At the HSE06 on r²SCAN geometries level, a Ga atom (neighbours O at 1.81, 1.89 and 1.92 Å; H at 1.54 Å; nearest metal Ga at 2.93 Å; 1.54 Å from the defect) at an O vacancy with two H 3.5 and 4.1 Å away (charge 0; as two H on metals; the missing O was bonded to 1 In and 2 Ga; the metals nearest to the vacant site are Ga at 2.0 Å, In at 2.0 Å, Ga at 2.3 Å, In at 3.0 Å and In at 3.5 Å) in amorphous ternary oxide containing indium and gallium in a mole ratio of 1 to 2 (remark: such values missed their lab check; a learned potential made the glass) shows a quadrupole coupling C_Q of ⁷¹Ga of -23.2 MHz and a field-gradient asymmetry η of 0.81.
At the LAK on r²SCAN geometries level, a Ga atom (bonded to 6 O; 2.51 Å from the defect) at interstitial H (charge -1; as a hydroxyl; nearest metals Ga at 2.4 Å, Ga at 2.5 Å, In at 2.6 Å, Ga at 2.7 Å and In at 2.9 Å) in amorphous mixed oxide of indium, gallium and zinc in the atomic proportions 2:3:1 (remark: such values missed their lab check; a learned potential made the glass; it may ionize in a larger cell; metals trap two of the electrons, and in HSE06 such forms are almost never as stable as charge +1) shows a quadrupole coupling C_Q of ⁷¹Ga of 14.3 MHz.
According to r²SCAN with semicore states, a Ga atom (bonded to 4 O at 1.81 to 1.86 Å) (the higher in coupling of 2 such) in amorphous Ga-Zn oxide (Ga:Zn = 2:1) (defect-free, quenched sample 5) (remark: such values missed their lab check; a learned potential made the glass) has a quadrupole coupling C_Q of ⁷¹Ga of 11.7 MHz.
At the LAK on r²SCAN geometries level, a Ga atom (bonded to 4 O; 2.54 Å from the defect) at interstitial H (charge -1; as a hydroxyl; nearest metals Ga at 2.4 Å, Ga at 2.4 Å, Ga at 2.5 Å, Ga at 3.0 Å and Ga at 3.2 Å) in amorphous Ga2O3 (remark: such values missed their lab check; a learned potential made the glass; metals trap two of the electrons) shows a quadrupole coupling C_Q of ⁷¹Ga of 17.7 MHz.